Simulation summary

HSE06 run on monoclinic PbTaF₇ (lead tantalum fluoride) (space group P2₁/m) finished: magnetic moment per atom = 0.0 Bohr magnetons per atom
PBEsol run on trigonal Pt₂In₃ intermetallic (space group P-3m1) finished: electrical resistivity at 300 K = 10 μΩ cm